Simulation summary

Q: What does optB86b-vdW give for parallel-stacked CdI₂-type ZnBr₂-on-PtSe₂ bilayer, AbC BcA (registry given bottom first, anions in caps, strained to a shared lattice constant a) (remark: not checked against measurements)?
A: The electrostatic potential difference (vacuum above minus vacuum below) is 164.2 mV, the interlayer shear phonon frequency with the layers treated as rigid is 14.0 cm⁻¹ and the rigid-layer breathing mode frequency is 27.2 cm⁻¹.

Task: estimate the transition-state theory on HSE06-D3(BJ)//r2SCAN+rVV10 result for the reaction B-N-H* + Ti(NMe2)4 → B-N-Ti(NMe2)3* + HNMe2 (next cycle's ligand exchange; following N-H* + BCl3 → N-BCl2* + HCl and then N-BCl2* + NH3 → N-BCl(NH2)* + HCl and then N-BCl(NH2)* + NH3 → N-B(NH2)2* + HCl; the grafted B is bonded to one NH of the surface) on β-phase Si₃N₄(0001) at coverages of 6.0 NH₂ nm⁻² and 6.0 NH nm⁻² (1.50 nm² supercell) (remark: r2SCAN+rVV10 missed its lab check on barriers).
Answer: log10 of the rate constant (s⁻¹) for reaction from the adsorbed state at 100 °C 4.6, log10 of the rate constant (s⁻¹) for reaction from the adsorbed state at 200 °C 6.2, log10 of the rate constant (s⁻¹) for reaction from the adsorbed state at 300 °C 7.2 and log10 of the rate constant (s⁻¹) for reaction from the adsorbed state at 400 °C 7.9